Cu (copper) (space group Fm-3m), Mn-P pair (Mn on Cu's site and P on Cu's site), cell with 108 lattice sites, actual separation 3.59 Å, nominal site separation 3.57 Å, 4 mutual host neighbours by r²SCAN -> closest P-Cu contact 2.52 angstrom, displacement of P from the ideal lattice site 0.00 angstrom